First-principles data

A substitutional Bi impurity at the Si site (Bi_Si) (next to 4 Si) in SnSi₃ [R3m] (x_Bi = 16.7%) was studied in DFT-PBE (remark: doubtful), where its net spin magnetisation per cell equals 0.234 μB and its maximum atom-resolved spin moment equals 0.100 μB. A substitutional Sb impurity at the Ni site (Sb_Ni) in NiO [R-3m] (substitution level 1/14) was studied in LDA+U (remark: doubtful: the moment doesn't fit the electron count, so bands are partly filled on this k-mesh), where its net spin magnetisation per cell equals 1.214 μB and its maximum atom-resolved spin moment equals 1.685 μB. Neutral antisite Si on the Fe sublattice (Si_Fe) in ε-FeSi (32-atom simulation cell) was studied in LAK (remark: doubtful: the moment doesn't fit the electron count, so bands are partly filled on this k-mesh), where its net spin magnetisation per cell equals 10.6 μB and its maximum atom-resolved spin moment equals 1.579 μB. Within WC, a substitutional C impurity at the N site (C_N) (site 1 of 2) in β-Si₃N₄ (substitution level 1/16) is found to have a net spin magnetisation per cell of 1 μB and a maximum atom-resolved spin moment of 0.668 μB. A substitutional Mo impurity at the Nb site (Mo_Nb) in ferroelectric LiNbO₃ [R3c] (substitution level 1/8) was studied in DFT-PBEsol, where its net spin magnetisation per cell equals 0.999 μB. A neutral La-on-Cu antisite in delafossite LaCuO2 [R-3m] (32-atom cell) was studied in PBE+D3(BJ) (remark: doubtful), where its net spin magnetisation per cell equals 0.000 μB. Within DFT-PBEsol, a neutral vacancy on the Ga sublattice (V_Ga) in LiGaS₂ [P3m1] (36-atom simulation cell) (remark: doubtful: the moment doesn't fit the electron count, so bands are partly filled on this k-mesh) is found to have a net spin magnetisation per cell of 1.5 μB and a maximum atom-resolved spin moment of 0.590 μB. A substitutional Mn impurity at the Ga site (Mn_Ga) (site 2 of 2) in YGa₂N₃ [P3m1] (substitution level 1/8) was studied in DFT-PBE, where its net spin magnetisation per cell equals 4 μB and its maximum atom-resolved spin moment equals 3.007 μB. A substitutional N impurity at the O site (N_O) (next to 2 Ta) in TaNbO₅ [Pmn2₁] (x_N = 10%) was studied in DFT (r2SCAN), where its net spin magnetisation per cell equals 1 μB and its maximum atom-resolved spin moment equals 0.663 μB. A substitutional F impurity at the O site (F_O) (site 5 of 7) in SnP₂O₇ [P-1] (substitution level 1/28) was studied in DFT-PBE, where its net spin magnetisation per cell equals 1 μB and its maximum atom-resolved spin moment equals 0.154 μB. Within PBE0, a substitutional P impurity at the C site (P_C) (site 1 of 3) in 6H-SiC [P6₃mc] (substitution level 1/24) (remark: doubtful) is found to have a net spin magnetisation per cell of 0.500 μB and a maximum atom-resolved spin moment of 0.009 μB. Within DFT (r2SCAN), a substitutional N impurity at the O site (N_O) (site 1 of 2) in HfZrSi₂O₈ [I-4] (substitution level 1/16) is found to have a net spin magnetisation per cell of 1 μB and a maximum atom-resolved spin moment of 0.543 μB. Within DFT-PBEsol, a neutral vacancy on the Ti sublattice (V_Ti) (site 2 of 2) in MgCdTi₂O₆ [R3] (40-atom simulation cell) is found to have a net spin magnetisation per cell of 4 μB and a maximum atom-resolved spin moment of 0.541 μB. A neutral vacancy on the N sublattice (V_N) (site 3 of 4) in InAl₃N₄ [P3m1] (32-atom simulation cell) was studied in DFT (r2SCAN) (remark: doubtful), where its net spin magnetisation per cell equals 0.500 μB and its maximum atom-resolved spin moment equals 0.015 μB. Within DFT-PBE, a substitutional Cd impurity at the Al site (Cd_Al) (site 1 of 2) in GaAlN₂ [P3m1] (substitution level 1/8) (remark: doubtful) is found to have a net spin magnetisation per cell of 0.375 μB and a maximum atom-resolved spin moment of 0.087 μB. A substitutional Al impurity at the Si site (Al_Si) in GeSiO₄ [C222₁] (substitution level 1/4) was studied in DFT-PBEsol, where its net spin magnetisation per cell equals 1 μB and its maximum atom-resolved spin moment equals 0.152 μB. Within DFT-PBEsol, a substitutional Cd impurity at the Na site (Cd_Na) in NaScO₂ [R-3m] (+4.5% biaxial strain in the (0001) plane, 1/7 doping) (remark: doubtful) is found to have a net spin magnetisation per cell of 0.484 μB and a maximum atom-resolved spin moment of 0.129 μB. Within DFT (LDA), a substitutional Ge impurity at the Ga site (Ge_Ga) (site 2 of 4) in Ga₄SeS₃ [P3m1] (substitution level 1/16) (remark: doubtful: the moment doesn't fit the electron count, so bands are partly filled on this k-mesh) is found to have a net spin magnetisation per cell of 0.555 μB and a maximum atom-resolved spin moment of 0.097 μB. Within WC, a substitutional Co impurity at the Li site (Co_Li) in KLiTe [P4/nmm] (12.5% Co doping, +1.5% biaxial strain in the (001) plane) is found to have a net spin magnetisation per cell of 2 μB and a maximum atom-resolved spin moment of 1.834 μB. Within DFT (r2SCAN), a substitutional Ni impurity at the Mn site (Ni_Mn) in rutile-type MnF₂ (substitution level 1/8) is found to have a net spin magnetisation per cell of 3 μB and a maximum atom-resolved spin moment of 4.603 μB. Within r2SCAN+D3(BJ), Ag substituting for Zn (site 4 of 4) in Mg3Zn5O8 [Cm] (1 in 10) is found to have a net spin magnetisation per cell of 1 μB and a maximum atom-resolved spin moment of 0.297 μB. Within DFT-PBEsol, a neutral vacancy on the P sublattice (V_P) (next to 3 Al and 1 In) in InAl₂P₃ [P3m1] (biaxial ε∥ = -2.4% in (0001) ({111} in cubic indices), 24 atoms/cell) (remark: doubtful) is found to have a net spin magnetisation per cell of 0.119 μB and a maximum atom-resolved spin moment of 0.007 μB. Within PBEsol+D3(BJ), a substitutional As impurity at the S site (As_S) (site 3 of 3) in Sn₂S₃Se [P3m1] (substitution level 1/12) (remark: doubtful) is found to have a net spin magnetisation per cell of 0.035 μB and a maximum atom-resolved spin moment of 0.007 μB. Neutral antisite Ti on the Sr sublattice (Ti_Sr) in antiferrodistortive SrTiO₃ (40-atom simulation cell) was studied in DFT-PBE (remark: doubtful: the moment doesn't fit the electron count, so bands are partly filled on this k-mesh), where its net spin magnetisation per cell equals 0.575 μB and its maximum atom-resolved spin moment equals 1.005 μB. Se substituting for P (site 1 of 2) in Al2PAs [R3m] (1 in 8) was studied in vdW-DF2 (remark: doubtful), where its net spin magnetisation per cell equals 0.307 μB and its maximum atom-resolved spin moment equals 0.039 μB. Within DFT-PBEsol, a neutral vacancy on the O sublattice (V_O) in CsYO₂ [P6₃/mmc] (32-atom simulation cell) (remark: doubtful) is found to have a net spin magnetisation per cell of 0.341 μB and a maximum atom-resolved spin moment of 0.037 μB. Within DFT-PBE, a neutral vacancy on the Zn sublattice (V_Zn) in ZnSnO₃ [R32] (40-atom simulation cell) is found to have a net spin magnetisation per cell of 2 μB and a maximum atom-resolved spin moment of 0.258 μB. Within PBEsol+D3, a neutral vacancy on the Cl sublattice (V_Cl) in monoclinic KO₃Cl (40-atom simulation cell) is found to have a net spin magnetisation per cell of 1 μB and a maximum atom-resolved spin moment of 0.379 μB. Within LDA+U, a neutral Ti self-interstitial (Tiᵢ) in TiSiO₄ [F-43m] (24-atom simulation cell) is found to have a net spin magnetisation per cell of 2 μB and a maximum atom-resolved spin moment of 1.765 μB. A neutral vacancy on the O sublattice (V_O) (3-fold site) in MgTiO₃ [C2/m] (30-atom simulation cell) was studied in DFT-PBEsol, where its net spin magnetisation per cell equals 2 μB and its maximum atom-resolved spin moment equals 0.344 μB. Neutral antisite In on the Te sublattice (In_Te) (next to 3 In) in In₃GaTe₂Se₂ [P3m1] (32-atom simulation cell) was studied in PBE+D3(BJ) (remark: doubtful), where its net spin magnetisation per cell equals 0.319 μB and its maximum atom-resolved spin moment equals 0.025 μB. A neutral vacancy on the Al sublattice (V_Al) (site 1 of 3) in Al₆P₅N [P31m] (36-atom simulation cell) was studied in vdW-DF (remark: doubtful: the moment doesn't fit the electron count, so bands are partly filled on this k-mesh), where its net spin magnetisation per cell equals 1.258 μB and its maximum atom-resolved spin moment equals 0.448 μB.